- 4H-SnS2: LDA (remark: doubtful: it includes the strain energy of another functional's geometry) E_f -0.50 eV atom⁻¹ [experiment: SnS2 (berndtite, P-3m1): formation enthalpy -149.8 kJ/mol (298 K)]